[DFT (PBEsol)] tetragonal TiNbVBi (I4/mmm, tetragonal): D(E) averaged from about 0.2 eV below to about 0.2 eV above E_F = 0.752 states/eV per atom
[r2SCAN meta-GGA] tetragonal Sc4Nb4Sn3Ge (I4mm, tetragonal): average volume per atom = 21.0 Å^3/atom
[MS1] monoclinic Ag3AlGa2O6 (C2/m, monoclinic), under uniaxial strain of -1% in the [001] direction: computed minimum vertical band gap = 1.220 eV
[DFT (PBEsol)] rhombohedral LiYSSe (R3m, rhombohedral): static ε_r = 17.8